Computed values

PbPO2Br (space group I4mm, #107) was studied in DFT-PBEsol (remark: without LO-TO splitting), where its top zone-centre optical mode equals 451 cm-1.
Within DFT-PBEsol, Mg3V2O8 (space group Cmce) (-1% biaxial strain in the (001) plane) (remark: without LO-TO splitting) is found to have a top zone-centre optical mode of 919 cm-1.
BaAs2O4 (space group R-3m) was studied in rVV10 (remark: without LO-TO splitting), where its top zone-centre optical mode equals 773 cm-1.
ZnIn2Se4 (zinc indium selenide) (space group R3m, #160) was studied in vdW-DF-cx (remark: without LO-TO splitting), where its top zone-centre optical mode equals 235 cm-1.
Rb2Ag2SeTe (space group P-6m2, #187) (-3% biaxial strain in the (10-10) plane, other dimensions held) was studied in DFT-r2SCAN (remark: without LO-TO splitting), where its top zone-centre optical mode equals 174 cm-1.
CrB-type YGe was studied in DFT-HSE06 (remark: without LO-TO splitting), where its top zone-centre optical mode equals 212 cm-1.
Within DFT-PBEsol, CdAu2GeS2Se2 (space group C2, #5) (remark: without LO-TO splitting) is found to have a top zone-centre optical mode of 356 cm-1.
Cd5Se3Te2 (space group Imm2, #44) was studied in DFT-r2SCAN (remark: without LO-TO splitting), where its top zone-centre optical mode equals 189 cm-1.